Calculated properties

1. monoclinic WO3 in #14, hydrogen on the oxygen site, on the 4e site with 2 W neighbours at a mean 1.91 Å: HSE (remark: a lower state may be missing; a less sure level; the host's gap is unsure; this method missed its lab check) transition level below conduction band (+1/0) 0.33 eV
2. amorphous InGaZnO4, In atom (with a share of the trapped electrons; neighbours O at 2.08, 2.17 and 2.26 Å; nearest metal Ga at 2.64 Å; 1.57 Å from the defect) at an O vacancy with one H 2.2 Å away (charge -1; as H on metal; the missing O was bonded to 1 In, 1 Ga and 1 Zn; the metals nearest to the vacant site are In at 1.6 Å, Ga at 1.7 Å, Zn at 2.5 Å, Zn at 2.7 Å and Ga at 3.7 Å): HSE06 on r²SCAN geometries (remark: such values missed their lab check, which had only other elements; a learned potential made the glass; metals trap two of the electrons, and in HSE06 such forms are almost never as stable as charge +1) quadrupole coupling C_Q of ¹¹⁵In 383 MHz, field-gradient asymmetry η 0.78